DFT results

(111) surface of silicon with one F atop every top-layer Si atom, etch step (*Si)SiF3 + *Si-F → *Si + *Si + SiF4(g) (SiF4 leaving, with a neighbour's F; once the site has reacted with 2 F2), A = 1.15 nm² per surface cell; transition-state theory on HSE06-D3(BJ)//r2SCAN+rVV10 (remark: r2SCAN+rVV10 missed its lab check on barriers; an adsorbed atom starts beneath the surface); log10 of the rate constant of crossing the barrier in s⁻¹ (25 °C): -3.8; log10 of the rate constant of crossing the barrier in s⁻¹ (250 °C): 3.6; log10 of the rate constant of crossing the barrier in s⁻¹ (600 °C): 7.5
Nb(110) with 0.8 Cl per nm² on its terrace, etch step *NbOCl + *Cl → NbOCl2(g) (the Nb is an adatom, and takes Cl from the terrace), 1.23 nm² cell; transition-state theory on RPBE//r2SCAN+rVV10 (remark: not checked against measurements; the products lie above the transition state; the saddle may be that of another motion); log10 of the rate constant of crossing the barrier in s⁻¹ (25 °C): 5.5; log10 of the rate constant of crossing the barrier in s⁻¹ (250 °C): 8.5; log10 of the rate constant of crossing the barrier in s⁻¹ (600 °C): 10.1
(2×1)-reconstructed Si0.5Ge0.5(100) surface with each dimer atom terminated by one chlorine atom, etch step (*Ge)2(*GeCl)SiCl → the surface without it + SiCl2(g) (SiCl2 leaving, with its neighbour's Cl), at the Si that starts bonded to Cl at 2.04, Ge at 2.38, Ge at 2.39 and Ge at 2.46 Å, whose 2.39 Å bond breaks, whose 2.38 Å bond breaks, whose 2.46 Å bond breaks, 1.22 nm² cell; transition-state theory on r2SCAN+rVV10 (remark: this method missed its lab check on barriers; for the first to leave a perfect terrace; one random arrangement of the alloy; the products lie above the transition state); log10 of the rate constant of crossing the barrier in s⁻¹ (25 °C): -47.1; log10 of the rate constant of crossing the barrier in s⁻¹ (250 °C): -20.6; log10 of the rate constant of crossing the barrier in s⁻¹ (600 °C): -6.4
hydrogen-passivated germanium (110) surface outside the reaction site, reaction Cl* + H* → HCl(g) (recombinative desorption) at two bonded surface atoms (Ge-Cl and Sn-H), lateral cell area of 1.36 nm²; transition-state theory on r2SCAN+rVV10 (remark: this method missed its lab check on barriers); log10 of the rate constant of crossing the barrier in s⁻¹ (300 °C): -1.6; log10 of the rate constant of crossing the barrier in s⁻¹ (400 °C): 0.6; log10 of the rate constant of crossing the barrier in s⁻¹ (500 °C): 2.3
α-cristobalite SiO2(101) with 4.9 single silanols per nm², reaction O-GaEt2* → O-GaHEt* + CH2=CH2 (β-hydride elimination; following O-H* + GaEt3 → O-GaEt2* + C2H6; the grafted Ga is bonded to one O and one OH of the surface), 1.63 nm² cell; transition-state theory on HSE06-D3(BJ)//r2SCAN+rVV10 (remark: not checked against measurements); log10 of the rate constant of crossing the barrier in s⁻¹ (100 °C): -13.3; log10 of the rate constant of crossing the barrier in s⁻¹ (200 °C): -7.7; log10 of the rate constant of crossing the barrier in s⁻¹ (300 °C): -4.0; log10 of the rate constant of crossing the barrier in s⁻¹ (400 °C): -1.4
H-precovered 4H-SiC(0001) surface with bilayer steps, bare only where the reaction needs open sites, reaction H2O(g) → OH* + H* (dissociative adsorption; OH goes to the Si atom and H to the C atom) at an atom of a step's edge and a top atom bonded to it (bare C and bare Si), lateral cell area of 2.62 nm²; transition-state theory on HSE06-D3(BJ)//r2SCAN+rVV10 (remark: r2SCAN+rVV10 missed its lab check on barriers); log10 of the rate constant of crossing the barrier in s⁻¹ (from the adsorbed state, 1100 °C): 12.0; log10 of the rate constant of crossing the barrier in s⁻¹ (from the adsorbed state, 1350 °C): 12.1; log10 of the rate constant of crossing the barrier in s⁻¹ (from the adsorbed state, 1600 °C): 12.2
bare α-Al2O3(0001), reaction NH3 → NH2* + H* (dissociative adsorption), 1.37 nm² cell; transition-state theory on ωB97M-V//r2SCAN+rVV10 (remark: r2SCAN+rVV10 missed its lab check on barriers); log10 of the rate constant of crossing the barrier in s⁻¹ (from the adsorbed state, 100 °C): -0.4; log10 of the rate constant of crossing the barrier in s⁻¹ (from the adsorbed state, 200 °C): 2.0; log10 of the rate constant of crossing the barrier in s⁻¹ (from the adsorbed state, 300 °C): 3.7; log10 of the rate constant of crossing the barrier in s⁻¹ (from the adsorbed state, 400 °C): 4.8
Ge(100)-(2×1):H,SH in which every dimer carries one SH and one H and every SH sits on the same side of the row, etch step (*Ge)2(*GeH)Ge(SH) + HF(g) + HF(g) → (*Ge)2(*GeH)GeF + HF(g) + H2S(g) (HF replacing SH, with a second HF as the proton's relay), at a site where one Ge atom starts bonded to S at 2.26, Ge at 2.45, Ge at 2.46, Ge at 2.50 Å, 1.28 nm² cell; transition-state theory on ωB97M-V//r2SCAN+rVV10 with a CCSD(T) cluster correction (remark: r2SCAN+rVV10 missed its lab check on barriers; the products lie above the transition state); log10 of the rate constant of crossing the barrier in s⁻¹ (from the adsorbed state, 25 °C): -5.3; log10 of the rate constant of crossing the barrier in s⁻¹ (from the adsorbed state, 250 °C): 2.1; log10 of the rate constant of crossing the barrier in s⁻¹ (from the adsorbed state, 600 °C): 6.0
clean Ir(111) slab, etch step O2(g) → O (on 1 Ir) + O (on 3 Ir) (O2 breaking its O-O bond), A = 1.02 nm² per surface cell; transition-state theory on rev-vdW-DF2//r2SCAN+rVV10 (remark: not checked against measurements); log10 of the rate constant of crossing the barrier in s⁻¹ (from the adsorbed state, 25 °C): 11.7
NH2/H-terminated AlN(10-10) (one NH2 per surface Al, one H per surface N), etch step *Al + *NH2 + HF(g) + HF(g) → *Al-F + HF(g) + NH3(g) (HF turning NH2 into NH3, with a second HF as the proton's relay), 0.93 nm² slab model; transition-state theory on RPBE//r2SCAN+rVV10 (remark: not checked against measurements; a higher saddle may lie on the way; the saddle covers only a later part of the step); log10 of the rate constant of crossing the barrier in s⁻¹ (from the start of the path, 25 °C): 0.0; log10 of the rate constant of crossing the barrier in s⁻¹ (from the start of the path, 250 °C): 5.3; log10 of the rate constant of crossing the barrier in s⁻¹ (from the start of the path, 600 °C): 8.1
amorphous InGaZnO4 surface with an OH density of 6.9 nm⁻², reaction O-H* + O-Si(SiCl3)Cl2* → (O)2Si(SiCl3)Cl* + HCl (later ligand exchange; following O-H* + Si2Cl6 → O-Si(SiCl3)Cl2* + HCl; the grafted Si is bonded to one O of the surface; SiCl3 = trichlorosilyl), lateral cell area of 1.16 nm²; transition-state theory on r2SCAN+rVV10 (remark: this method missed its lab check on barriers; may be largely strain; one patch of a glass that a learned potential made); log10 of the rate constant of crossing the barrier in s⁻¹ (100 °C): 7.9; log10 of the rate constant of crossing the barrier in s⁻¹ (200 °C): 8.9; log10 of the rate constant of crossing the barrier in s⁻¹ (300 °C): 9.5; log10 of the rate constant of crossing the barrier in s⁻¹ (400 °C): 10.0
hydroxylated (001) surface of anatase TiO2, bearing 4.7 terminal OH groups per square nanometre, reaction O-H* + AlMe3 → O-AlMe2* + CH4 (first ligand exchange), lateral cell area of 1.28 nm²; transition-state theory on RPBE//r2SCAN+rVV10 (remark: r2SCAN+rVV10 missed its lab check on barriers); log10 of the rate constant of crossing the barrier in s⁻¹ (from the adsorbed state, 100 °C): 9.1; log10 of the rate constant of crossing the barrier in s⁻¹ (from the adsorbed state, 200 °C): 9.8; log10 of the rate constant of crossing the barrier in s⁻¹ (from the adsorbed state, 300 °C): 10.3; log10 of the rate constant of crossing the barrier in s⁻¹ (from the adsorbed state, 400 °C): 10.7
bare Ru(0001), reaction AlMe2* → AlMe* + Me* (further dissociation; following AlMe3 → AlMe2* + Me*; the grafted Al is bonded to three Ru of the surface), 1.01 nm² cell; transition-state theory on RPBE//r2SCAN+rVV10 (remark: not checked against measurements; a higher saddle may lie on the way; a ligand had already left the adsorbed group, unlike in the equation; the starting fragment isn't quite the equation's; the surface rearranged as it relaxed); log10 of the rate constant of crossing the barrier in s⁻¹ (100 °C): -6.4; log10 of the rate constant of crossing the barrier in s⁻¹ (200 °C): -2.7; log10 of the rate constant of crossing the barrier in s⁻¹ (300 °C): -0.3; log10 of the rate constant of crossing the barrier in s⁻¹ (400 °C): 1.5
InAs(110) clean surface, reaction Al (adatom) + In (top layer) → Al (top layer) + In (adatom) (an adatom's exchange into the top layer), lateral cell area of 1.57 nm²; transition-state theory on RPBE//r2SCAN+rVV10 (remark: not checked against measurements; its electronic state is in doubt); log10 of the rate constant of crossing the barrier in s⁻¹ (400 °C): 8.3; log10 of the rate constant of crossing the barrier in s⁻¹ (550 °C): 9.1; log10 of the rate constant of crossing the barrier in s⁻¹ (700 °C): 9.6
H-passivated Si(001)-(2×1) with one Sb atom immediately below the reaction site, reaction H* + H* → H2(g) (recombinative desorption) at neighbouring atoms of two dimers in one row (Si-H and Si-H), lateral cell area of 2.36 nm²; transition-state theory on rev-vdW-DF2//r2SCAN+rVV10 (remark: r2SCAN+rVV10 missed its lab check on barriers; its electronic state is in doubt); log10 of the rate constant of crossing the barrier in s⁻¹ (400 °C): 3.2; log10 of the rate constant of crossing the barrier in s⁻¹ (600 °C): 5.6; log10 of the rate constant of crossing the barrier in s⁻¹ (800 °C): 7.0; log10 of the rate constant of crossing the barrier in s⁻¹ (1000 °C): 8.0
aminated monoclinic HfO2(001), with 3.8 bridging NH2 and 3.8 bridging OH per nm², etch step *Hf + *OH + HF(g) + NH3(g) → *Hf-F + H2O(g) + NH3(g) (HF turning OH into H2O, with NH3 as the proton's relay), 1.06 nm² cell; transition-state theory on rev-vdW-DF2//r2SCAN+rVV10 (remark: not checked against measurements; the barrier may be largely the molecule's release from another site; the products lie above the transition state; the surface is metastable, as it has a lower form); log10 of the rate constant of crossing the barrier in s⁻¹ (from the adsorbed state, 25 °C): 5.4; log10 of the rate constant of crossing the barrier in s⁻¹ (from the adsorbed state, 250 °C): 8.5; log10 of the rate constant of crossing the barrier in s⁻¹ (from the adsorbed state, 600 °C): 10.1
bare W(110), reaction aniline → NHPh* + H* (dissociative adsorption), 1.13 nm² cell; transition-state theory on RPBE//r2SCAN+rVV10 (remark: r2SCAN+rVV10 missed its lab check on barriers); log10 of the rate constant of crossing the barrier in s⁻¹ (from the adsorbed state, 100 °C): 4.1; log10 of the rate constant of crossing the barrier in s⁻¹ (from the adsorbed state, 200 °C): 6.0; log10 of the rate constant of crossing the barrier in s⁻¹ (from the adsorbed state, 300 °C): 7.3; log10 of the rate constant of crossing the barrier in s⁻¹ (from the adsorbed state, 400 °C): 8.2
5-coordinate surface site on α-AlF3(01-12), ligand transfer F* + HCOOH → HCOO* + HF, which hands HCOO to a top Al atom (originally bonded to 5 F), A = 1.92 nm² per surface cell; transition-state theory on HSE06-D3(BJ)//r2SCAN+rVV10 (remark: r2SCAN+rVV10 missed its lab check on barriers; a lower path may exist); log10 of the rate constant of crossing the barrier in s⁻¹ (from the adsorbed state, 150 °C): -8.0; log10 of the rate constant of crossing the barrier in s⁻¹ (from the adsorbed state, 250 °C): -4.1; log10 of the rate constant of crossing the barrier in s⁻¹ (from the adsorbed state, 350 °C): -1.4
AlAs(110) clean surface, reaction Zn (adatom) + Al (top layer) → Zn (top layer) + Al (adatom) (an adatom's exchange into the top layer), lateral cell area of 1.36 nm²; transition-state theory on RPBE//r2SCAN+rVV10 (remark: not checked against measurements); log10 of the rate constant of crossing the barrier in s⁻¹ (400 °C): 1.4; log10 of the rate constant of crossing the barrier in s⁻¹ (550 °C): 3.5; log10 of the rate constant of crossing the barrier in s⁻¹ (700 °C): 4.9
biaxially strained (−3.0%) GaN(0001) with H termination outside the reaction site, reaction CH3* + H* → CH4(g) (recombinative desorption) at two neighbouring top atoms (Ga-CH3 and Ga-H), θ_H = 0.75 ML, cell area 0.99 nm²; transition-state theory on HSE06-D3(BJ)//r2SCAN+rVV10 (remark: r2SCAN+rVV10 missed its lab check on barriers); log10 of the rate constant of crossing the barrier in s⁻¹ (700 °C): -0.3; log10 of the rate constant of crossing the barrier in s⁻¹ (900 °C): 1.9; log10 of the rate constant of crossing the barrier in s⁻¹ (1100 °C): 3.6
H-terminated Al0.25Ga0.75N(0001) apart from the reaction site, reaction NH2* + H* → NH3(g) (recombinative desorption) at two neighbouring top atoms (Ga-NH2 and Ga-H), θ_H = 0.75 ML, cell area 1.04 nm²; transition-state theory on ωB97M-V//r2SCAN+rVV10 (remark: r2SCAN+rVV10 missed its lab check on barriers; one random arrangement of the alloy; the products lie above the transition state; the surface rearranged as it relaxed); log10 of the rate constant of crossing the barrier in s⁻¹ (700 °C): 4.4; log10 of the rate constant of crossing the barrier in s⁻¹ (900 °C): 6.0; log10 of the rate constant of crossing the barrier in s⁻¹ (1100 °C): 7.1
β-Si3N4 (0001) surface with NH2 and NH densities of 6.0 and 6.0 nm⁻², respectively, reaction N-H* + MgCp2 → N-Mg(C5H5)* + CpH (first ligand exchange), lateral cell area of 1.50 nm²; transition-state theory on HSE06-D3(BJ)//r2SCAN+rVV10 (remark: r2SCAN+rVV10 missed its lab check on barriers; a higher saddle may lie on the way); log10 of the rate constant of crossing the barrier in s⁻¹ (from the adsorbed state, 100 °C): -5.5; log10 of the rate constant of crossing the barrier in s⁻¹ (from the adsorbed state, 200 °C): -1.6; log10 of the rate constant of crossing the barrier in s⁻¹ (from the adsorbed state, 300 °C): 0.8; log10 of the rate constant of crossing the barrier in s⁻¹ (from the adsorbed state, 400 °C): 2.6
F-covered Mo(110) (0.9 F atoms per nm² on the terrace), etch step *MoF2 + *F → MoF3(g) (the Mo is an adatom, and takes F from the terrace), A = 1.12 nm² per surface cell; transition-state theory on r2SCAN+rVV10 (remark: not checked against measurements; the products lie above the transition state); log10 of the rate constant of crossing the barrier in s⁻¹ (25 °C): -1.5; log10 of the rate constant of crossing the barrier in s⁻¹ (250 °C): 4.7; log10 of the rate constant of crossing the barrier in s⁻¹ (600 °C): 7.9
clean InAs(110), reaction Ga (adatom) + In (top layer) → Ga (top layer) + In (adatom) (an adatom's exchange into the top layer), 1.57 nm² cell; transition-state theory on HSE06-D3(BJ)//r2SCAN+rVV10 (remark: not checked against measurements); log10 of the rate constant of crossing the barrier in s⁻¹ (400 °C): 5.1; log10 of the rate constant of crossing the barrier in s⁻¹ (550 °C): 6.4; log10 of the rate constant of crossing the barrier in s⁻¹ (700 °C): 7.3